ilmenite-type LiNbO3 in R-3 | HSE06 | calculated least direct gap 5.42 eV | calculated band gap with spin-orbit coupling 5.42 eV [expt.: LiNbO3 (R3c): smallest direct gap = 3.9 eV (single crystal, 298 K, direct transition), optical gap = 3.8 eV (single crystal, onset of fundamental absorption, approximate)]
Ba2Sr2CaTi5O15 in Amm2, No. 38 | r²SCAN | calculated Kane energy of the transition across the least direct gap 0.00 eV
cadmium telluride CdTe | r2SCANh | net magnetic moment 0.0 μB per atom
scandium indium telluride Sc3In2Te6 in C2/m, No. 12 | r2SCAN+rVV10 | spin polarisation of the current, negative for the minority spin 0.00 % | root-mean-square Fermi velocity 4.17 10⁵ m/s | lowest plasma frequency of any direction 1.84 eV | resistivity times mean free path 50.6 10⁻¹⁶ Ω m² | resistivity times mean free path, along the best axis 41.6 10⁻¹⁶ Ω m² | resistivity times mean free path, along the worst axis 61.3 10⁻¹⁶ Ω m²
Co5Ru in Amm2 | r²SCAN | volume 11 Å³ per atom
intermetallic TaNbCu2Al2 in Amm2, No. 38, (011)-oriented surface | r²SCAN | surface energy 2.4 J/m²
HfNbAs in Pnma, (101) surface | r²SCAN | surface energy 2.0 J/m²
copper mercury aluminum sulfide CuHg2AlS4 in I-4, No. 82, (001)-oriented surface | r²SCAN (remark: may be polar) | surface energy 0.5 J/m²